Calculated properties

When an O atom (neighbours Ga at 1.86 Å (which has 4 O), Zn at 1.96 Å (4 O), Zn at 2.04 Å (4 O), Zn at 2.05 Å (2 O); 2.43 Å from the defect) at an O vacancy with one H 2.6 Å away (charge -1; as H on metal; the missing O was bonded to 1 Ga and 2 Zn; the metals nearest to the vacant site are Zn at 1.4 Å, Zn at 1.5 Å, Zn at 1.8 Å, Ga at 2.5 Å and Zn at 2.9 Å) in amorphous Ga-Zn oxide (Ga:Zn = 1:5) is calculated with r2SCAN ΔSCF (remark: not checked against measurements; a learned potential made the glass; it may ionize in a larger cell; metals trap two of the electrons, and in HSE06 such forms are almost never as stable as charge +1; without the cell's charged background, about 0.2 eV higher per unit of positive charge), the O 1s core-level binding energy shift relative to the O average in the defect-free film is 0.93 eV.
We ran harmonic transition-state theory on rev-vdW-DF2 on the reaction SiHCl3* → SiHCl2* + Cl* on Si-terminated PtSi(011) (axes b < a < c) precovered with 6.3 Cl per nm² (1.58 nm² cell) (remark: this method missed its lab check on clean surfaces' barriers; the layer rearranges into a higher form than its reference, and a lower one may exist; the barrier may be too high, as the path starts above the reactants' lowest state; the surface itself rearranges) and found that its log10(k_rev/s⁻¹) at 300 °C, per site at unit coverages is 0.1.
When an O atom (bonded to 2 Hf at 2.11 to 2.33 Å, 1 Zr at 2.21 Å and 1 La at 2.36 Å; bonded to the added La; 4.1 Å into the orthorhombic Hf0.5Zr0.5O2 from the electrode's outer plane that the polarization points away from) at La on Zr's site (2.9 Å into the orthorhombic Hf0.5Zr0.5O2 from the electrode's outer plane that the polarization points away from) in a stack of TiN(111)/orthorhombic Hf0.5Zr0.5O2/TiN(111) stack with 5.6 additional O atoms per nm² is calculated with LAK ΔSCF on r2SCAN geometries (remark: atoms' shifts narrowly missed their lab check; one small model of the interface; the oxide has a head-to-head domain wall), the defect-induced shift in the O 1s binding energy of the same atom is -0.36 eV.
When the gas-phase ion-pair formation e⁻ + Bi(NMe2)2 → Bi(NMe2)⁻ + NMe2⁺ (rearranged) + e⁻ is calculated with r2SCAN-D4//ωB97X-D3(BJ) (remark: not checked against measurements), the Eth (thermochemical, 0 K) is 6.25 eV.
When an In atom (bonded to 5 O; 3.70 Å from the defect) at an O vacancy holding one H (charge +1; as H on metal; the missing O was bonded to 2 In and 2 Zn; nearest metals Zn at 1.9 Å, Zn at 1.9 Å, In at 2.1 Å, In at 2.5 Å and Zn at 3.7 Å) in non-crystalline In–Ga–Zn oxide with [In]:[Ga]:[Zn] = 3:1:1 is calculated with LAK on r2SCAN geometries (remark: such values missed their lab check, which had only other elements; a learned potential made the glass), the nuclear quadrupole interaction constant C_Q(¹¹⁵In) is 128 MHz.
When an In atom (neighbours O at 2.14, 2.20, 2.20, 2.34 and 2.41 Å; H at 1.79 Å; nearest metal In at 3.18 Å; 1.79 Å from the defect) at an O vacancy holding two H (charge 0; as two H on metals; the missing O was bonded to 3 In; nearest metals In at 2.2 Å, In at 2.3 Å, In at 2.4 Å, In at 3.2 Å and In at 3.2 Å) in In2O3 in the amorphous state is calculated with r2SCAN ΔSCF (remark: not checked against measurements; a learned potential made the glass), the In 3d core-level binding energy shift relative to the In average in the defect-free film is 0.07 eV.
When an O atom (bonded to 4 In; 2.78 Å from the defect) at an O vacancy holding one H (charge -1; as H on metal; the missing O was bonded to 2 In and 1 Ga; nearest metals In at 1.6 Å, Ga at 1.8 Å, In at 2.2 Å, In at 3.5 Å and In at 3.5 Å) in amorphous In-Ga oxide (In:Ga = 2:1) is calculated with LAK on r2SCAN geometries (remark: such values missed their lab check; a learned potential made the glass; it may ionize in a larger cell; metals trap two of the electrons, and in HSE06 such forms are almost never as stable as charge +1; the sign means little, as η is near 1), the ¹⁷O NMR quadrupolar coupling parameter C_Q is 2.11 MHz.
We ran HSE06 on r2SCAN+rVV10 geometries on polar orthorhombic HfO2 (space group Pca2_1) with 12.5% of the cations replaced by Y and 6.25% by Mo (stress-free, one quasi-random Hf26Y4Mo2O64 cell) (remark: not checked against measurements) and found that its calculated band gap (counting any defect levels) is 3.01 eV.
When a free-standing (101) film of 6 cation layers cut from tetragonal (P42/nmc) HfO2 (indexed on a 3.6 × 3.6 × 5.2 Å cell, with 2 H2O taken up on each face, doped with 2 N for O and 1 O vacancy per 45 Å² cell, dopants in the outermost cation layer at the face with the lower vacuum level before doping) is calculated with one-shot HSE06 on r2SCAN+rVV10 orbitals and geometries (remark: not checked against measurements; the doped film is only metastable), the dissolution energy of N from NH3 with formation of H2O is 1.309 eV per N.
We ran RPBE//rev-vdW-DF2 on adsorbed Ru(acac)2(CO)2 → adsorbed Ru(acac)(CO)2 + adsorbed acac on Ru(0001) pre-covered by O at 7.5 nm⁻² (1.59 nm² cell, acac: acetylacetonate) (remark: only an estimate, as no saddle converged; the clean surface's value is doubtful) and found that its ΔΔE_TS (covered − clean, each vs. gas phase) is 1.16 eV.
When the reaction Si-H* + AlEt3 → Si-Et* + AlHEt2 (ligand's swap with surface hydrogen) on hydrogen-passivated Si(100)-2×1 surface with one H bonded to each dimer Si atom (1.18 nm² cell) is calculated with transition-state theory on HSE06-D3(BJ)//r2SCAN+rVV10 with a ωB97M-V cluster correction (remark: not checked against measurements), the lg(k/s⁻¹) for passage over the barrier from the adsorbed state at 100 °C is -3.2, the lg(k/s⁻¹) for passage over the barrier from the adsorbed state at 200 °C is -0.1, the lg(k/s⁻¹) for passage over the barrier from the adsorbed state at 300 °C is 1.9 and the lg(k/s⁻¹) for passage over the barrier from the adsorbed state at 400 °C is 3.3.
We ran HSE on B on Si's site next to interstitial Na in alpha-quartz SiO2 (P3221) (charge -1, spin 1/2, about C1 symmetry, nucleus: Si with 4 O at 1.66 to 1.75 Å, with the most spin) (remark: this charge is never the stable one; the isotropic part lacks core polarization) and found that its smallest-magnitude principal value of the ²⁹Si hyperfine tensor is -937 MHz, its ²⁹Si hyperfine parameter A2 (principal values ordered by magnitude) is -946 MHz and its ²⁹Si A-tensor eigenvalue of greatest magnitude is -1054 MHz.
When an In atom (bonded to 4 O; to 5 O without the defect; 2.75 Å from the defect) at an O vacancy (charge 0; the missing O was bonded to 2 In, 1 Ga and 1 Zn; nearest metals In at 1.7 Å, Zn at 1.9 Å, Ga at 2.1 Å, In at 2.7 Å and Zn at 3.7 Å) in non-crystalline In–Ga–Zn oxide with [In]:[Ga]:[Zn] = 2:1:3 is calculated with HSE06 on r2SCAN geometries (remark: such values missed their lab check, which had only other elements; a learned potential made the glass), the nuclear quadrupole interaction constant C_Q(¹¹⁵In) is -183 MHz.
We ran r2SCAN+rVV10//rev-vdW-DF2 on Al(Me-amd)(C2H5)2 on NiAl(110) terminated by both Al and Ni (Me-amd: N,N'-dimethylacetamidinate) (remark: the same calculation in rev-vdW-DF2 missed its lab check on binding energies) and found that its adsorption Gibbs free energy ΔG_ads(T, p) at T = 200 °C and p = 10 Pa, harmonic approximation is 0.08 eV.
When the gas-phase dissociation SnEt2Cl2 → SnEtCl2 + C2H5 is calculated with CCSD(T)//ωB97X-D3(BJ) (remark: not checked against measurements), the energy required to break the bond at T = 0 K is 2.78 eV.
When Ru replacing Cd in zinc-blende CdTe (net spin 1 μB at charge +1 and 2 μB at charge 0, in a metastable form at charge 0) is calculated with HSE (remark: from an extrapolated curve; such barriers missed their lab check, and real ones can be far lower), the classical barrier to electron trapping by the defect in charge state +1, from configuration-coordinate curves is 0.44 eV and the classical barrier to hole trapping by the defect in charge state 0, from configuration-coordinate curves is 0.10 eV.
When a surface Cu atom (bonded to 9 Cu, and to Si of the adsorbate; level with the adsorbate-free surface's top heavy atom; one of 2 alike) beside the adsorbed product of the step SiH3* → SiH2* + H* (earlier: SiH4 dissociates at its bond to H) on clean Cu(111) (coverage 1.14 per nm²) is calculated with PBEsol ΔSCF on r2SCAN+rVV10 geometries (remark: its lab check passed, but had no case like this; the product may have lower forms), the Cu 2p3/2 core-level binding energy (CLBE, Fermi-level reference, aligned to one measured peak) is 933.03 eV and the Cu 2p3/2 core-level shift with respect to the substrate line is 0.22 eV.
When lithium and hafnium co-doped GaN, rocksalt phase, at 8.33% and 16.7% of the cation sites, respectively (stress-free, one quasi-random Ga36Hf8Li4N48 cell) is calculated with r²SCAN (remark: the same calculation in r2SCAN+rVV10 missed its lab check), the total energy relative to the wurtzite structure is 516.2 meV per formula unit.
When perovskite BaTiO3 with 2 K for Ba and 2 Ta for Ti in 8 formula units (one quasi-random cell, stress-free, space group Cm) is calculated with r2SCAN+rVV10 (remark: not checked against measurements), the avg. bond distance for Ta is 1.992 Å, the min. Ta bond length is 1.971 Å, the ECN of Ta is 6, the maximum tantalum offset with respect to its site in the ideal structure is 0.05 Å and the maximum oxygen offset with respect to its site in the ideal structure is 0.06 Å.
We ran optB88-vdW//rev-vdW-DF2 on SiH4 adsorbed on Si-terminated NiSi2(111) precovered with 13.0 Ni per nm² (1.15 nm² cell) (remark: the same calculation in rev-vdW-DF2 missed its lab check on clean surfaces) and found that its energy of adsorption (negative = exothermic) is -1.33 eV.
When an ordinary Hf–O bond near the interface between the HfO2 film and the Ge(001) surface (1.8 Å into the amorphous HfO2 from interface 1, the upper (001) face of Ge against HfO2, total charge 0, reaction: among the atoms of Hf-O + H2O, a step that breaks Ge-Ge, O-Hf, O-Hf, Hf-O and O-H and forms Ge-O, Hf-O, Hf-O and O-H) is calculated with r2SCAN+rVV10 (remark: one path at one site in one model; an end point may not be fully relaxed; the path dips below its start; not checked against measurements), the IS energy referenced to the separated reactants, neutral site and gas-phase H2O is -0.93 eV.
We ran harmonic transition-state theory on optB88-vdW//rev-vdW-DF2 on the reaction Ni(tmeda)Cl* → Ni(tmeda)* + Cl* on Ni/Si-terminated NiSi(010) (axes b < a < c) (tmeda: tetramethylethylenediamine) (remark: the same calculation in rev-vdW-DF2 missed its lab check on barriers; only an estimate, as no saddle converged) and found that its log10(k1/s⁻¹), forward step, T = 200 °C is 10.5, its log10(k1/s⁻¹), forward step, T = 300 °C is 10.8, its log10(k1/s⁻¹), forward step, T = 400 °C is 11.1 and its log10(k_rev/s⁻¹) at 300 °C, per site at unit coverages is 6.9.
We ran r2SCAN+rVV10 on a shorted capacitor of wurtzite Al0.67Sc0.33N (0001) between Mo(110) electrodes (8 cation planes thick, ordered alloy with zigzag chains of the rarer cation, at +2% biaxial strain, bcc Mo strained to fit the film, abrupt single-domain model, at the interface that the polarization points away from) (remark: not checked against measurements; the electrode is strained by up to 5.7%) and found that its surface density of contacts between the film's N and the electrode's Mo is 18.5 per nm², its shortest contact distance between film N and electrode Mo atoms is 2.07 Å, its avg. contact length, film N to electrode Mo is 2.34 Å, its surface density of contacts between the film's Al and the electrode's Mo is 13.9 per nm², its shortest contact distance between film Al and electrode Mo atoms is 2.63 Å and its avg. contact length, film Al to electrode Mo is 2.92 Å.
We ran r2SCAN with semicore states on a Ga atom (bonded to 4 O at 1.82 to 1.89 Å) (the higher in coupling of 2 such) in a-InGaO (In:Ga = 3:1) (defect-free, quenched sample 6) (remark: such values missed their lab check; a learned potential made the glass; the sign means little, as η is near 1) and found that its ⁷¹Ga QCC (C_Q) is 27.5 MHz.